crystal & space group & method & result \\
\hline
Ga$_{2}$CuSe$_{3}$I & Cm, #8 & r²SCAN + SOC & spin-splitting energy ΔE (VB) 0.00 meV; linear spin-splitting coefficient for holes 0.22 eV Å; SOC-induced conduction-band spin splitting 0.00 meV; SOC-induced spin-splitting parameter α (conduction band) 0.13 eV Å \\
Sn$_{3}$Ru$_{2}$CoSc$_{3}$ & P-62m, #189 & r2SCAN & distance between the nearest cobalt and tin atoms 2.62 Å; distance between the nearest ruthenium and tin atoms 2.76 Å; distance between the nearest scandium and ruthenium atoms 2.85 Å \\
GaNiPu & P-62m, #189 & r2SCAN & ΔE$_{f}$ -0.51 eV per atom \\
Mo$_{2}$ZrScC$_{3}$ & Cm, #8 & r2SCAN & modulus of rigidity (G) 108 GPa; Young's modulus (Y) 275 GPa; Poisson's coefficient ν 0.27; calculated density 6.59 g/cc; hydrostatic bulk modulus 194 GPa; universal anisotropy factor A$_{U}$ 0.26 \\